Calculated properties

compound & space group & system & lab value & functional & remark & result \\
\hline
tetragonal AuCuIn$_{4}$ & I422 & - & - & GGA-PBE & doubtful: it includes the strain energy of another functional's geometry & enthalpy of formation -0.1 eV/atom \\
trigonal TiPdTe$_{4}$ & P$\bar{3}$m1 & - & - & r²SCAN+rVV10 & - & density of states within about 0.2 eV of the Fermi energy 0.441 states/eV per atom \\
trigonal InY$_{2}$AlN$_{4}$ & P3m1 & +1% biaxial (0001) strain at constant perpendicular cell length & - & GGA-PBEsol & - & computed E$_{g}$ 1.1 eV \\
rhombohedral Mn$_{2}$OS & R$\bar{3}$m & - & - & GGA-PBE & - & average volume per atom 14 Å3/atom \\
monoclinic AlGa$_{3}$N$_{4}$ & Cm & ordered, space group Cm, 46% unlike pairs & - & GGA-PBE & doubtful: it includes the strain energy of another functional's geometry & relative energy vs. the Cm ordering with 42% heteroatomic pairs -2.081 meV atom⁻¹ \\
B2 CeMg & - & - & - & GGA-PBE & doubtful & net magnetization 0.4 μB per atom \\
rhombohedral MgNiTi$_{2}$O$_{6}$ & R3 & - & - & r2SCAN meta-GGA & - & maximum atom-resolved spin moment 1.611 μ_B \\
MnFe2CoPd2 & P2/m & - & - & PET-OMat-S (machine-learned potential) & - & lowest zone-centre optic mode frequency (negative when imaginary) 68.90 cm-1 \\
orthorhombic manganese selenate & Cmcm & ISPIN = 1 & - & PBE+U & doubtful: it includes the strain energy of another functional's geometry & total energy relative to the ferromagnetically initialized calculation 3945 meV per Mn atom \\
trigonal ZrGeSi$_{2}$O$_{8}$ & P3m1 & - & - & GGA-PBEsol & - & average volume per atom 21 Å3/atom \\
zincblende cadmium sulphide & F$\bar{4}$3m & -1% axial strain in the [001] direction & - & PBE+D3 & - & strain energy per atom 0.197 meV atom⁻¹; uniaxial stress (+ tensile, − compressive) -0.243 GPa \\
trigonal GaAlN$_{2}$ & P3m1 & - & - & GW (G0W0 from PBEsol) & - & computed direct band gap 3.728 eV \\
trigonal calcium hafnium sulfide & P3m1 & - & - & WC & - & hole effective mass (harmonic mean over directions) 0.570 m_0 \\
delta-MgB$_{2}$H$_{8}$ & - & ε$_{biax}$ = +0.5% in the (100) plane & - & r2SCAN meta-GGA & - & hole effective mass (harmonic mean over directions) 1.907 m_0; strain energy per atom 0.001 meV atom⁻¹; mean in-plane normal stress in the tension-positive convention 0.214 GPa \\
HfZrTi2O8 & C222 & +1.6% uniaxial strain along [001], other dimensions held & - & GGA-PBEsol & - & average distance from each atom to its closest neighbor 1.988 Å; shortest Zr nearest-neighbour distance 2.042 Å; maximum first-shell Zr–neighbour separation r$_{max}$ 2.159 Å \\
orthorhombic Fe$_{3}$Ni$_{5}$Pt$_{8}$ & Amm2 & - & - & EAM (force field) & - & lowest zone-centre optic mode frequency (negative when imaginary) 47.40 cm-1 \\
Ni & Im-3m & - & - & GGA-PBE & doubtful: the cell is unstable against strain in DFT & single-crystal elastic constant C11 143.2 GPa; single-crystal elastic constant C12 212.3 GPa; single-crystal elastic constant C44 152.6 GPa \\
rhombohedral LaYAl$_{2}$O$_{6}$ & R32 & +2.4% biaxial (0001) strain at constant perpendicular cell length & - & HSE06@PBE & - & computed direct band gap 6.811 eV \\
tetragonal Zr$_{2}$GeSiO$_{8}$ & P$\bar{4}$m2 & +3% biaxial (100) strain at constant perpendicular cell length & - & DFT-LDA & - & conduction-band effective mass 1.05 m_0 \\
trigonal ScGe$_{2}$SbTe$_{5}$ & P3m1 & pressure: 1 GPa & - & rev-vdW-DF2 & - & unit-cell edge length a 4.186 Å; lattice parameter c 16.91 Å; ρ 6.146 g/cm3; average distance from each atom to its closest neighbor 2.914 Å; shortest Sb nearest-neighbour distance 2.960 Å; maximum first-shell Sb–neighbour separation r$_{max}$ 3.251 Å \\
orthorhombic aluminum tantalate & Cmmm & - & - & GGA-PBEsol & - & lowest zone-centre optic mode frequency (negative when imaginary) 107.8 cm-1 \\
monoclinic Ni$_{3}$Sn$_{2}$Bi$_{2}$ & C2/m & ε$_{biax}$ = +1.5% in the (001) plane & - & r2SCAN meta-GGA & - & average volume per atom 20 Å3/atom \\
orthorhombic TiTaSi$_{2}$ & Immm & ε$_{biax}$ = +1% in the (010) plane & - & GGA-PBE & - & maximum first-shell Si–neighbour separation r$_{max}$ 2.971 Å; out-of-plane strain ε$_{⊥}$ for the (010) orientation -0.871 % \\
rocksalt sodium chloride & - & -1% axial strain in the [001] direction & - & GGA-PBEsol & - & lowest zone-centre optic mode frequency (negative when imaginary) 167.8 cm-1 \\
orthorhombic Hf$_{2}$N$_{2}$ClBr & Pmm2 & - & - & PBE+D3(BJ) & - & lowest zone-centre optic mode frequency (negative when imaginary) 58.71 cm-1 \\
Li4TaBiV2O12 & R3 & +2.4% biaxial strain in the (0001) plane, other dimensions held & - & GGA-PBEsol & - & average distance from each atom to its closest neighbor 1.882 Å; shortest Ta nearest-neighbour distance 1.877 Å; maximum first-shell Ta–neighbour separation r$_{max}$ 1.877 Å \\
monoclinic NiPdGeSi & Pm & - & - & DFT-LDA & - & avg. NN distance at the Ni site (10 neighbors) 2.532 Å \\
LiNbO3 & R-3c & - & LiNbO3 (R3c): smallest direct gap = 3.9 eV (single crystal, 298 K, direct transition) & HSE06@PBE & - & computed direct band gap 3.483 eV \\
trigonal TiSnSe$_{3}$Te & P3m1 & - & - & DFT-LDA & - & density of states within about 0.2 eV of the Fermi energy 0.200 states/eV per atom \\
TaSbV2O10 & P4 & -1.6% biaxial strain in the (001) plane & - & RPBE & - & hole effective mass (harmonic mean over directions) 2.420 m_0 \\
L12 Fe$_{3}$Ni & Pm$\bar{3}$m & ε$_{biax}$ = -3.6% in the (111) plane & - & EAM (force field) & - & average volume per atom 10 Å3/atom \\
orthorhombic GeSiO$_{4}$ & Pmmm & - & - & HSE06@PBE & - & computed direct band gap 4.527 eV \\